Within rVV10, SbNTe (P21/c) (+1% isotropic strain within the (001) plane) is found to have an average volume per atom of 34.9 Å^3/atom. Y6Zn3HgIn2 (I4mm) was studied in DFT-LDA (remark: doubtful: it includes the strain energy of another functional's geometry), where its formation enthalpy equals -0.49 eV atom⁻¹.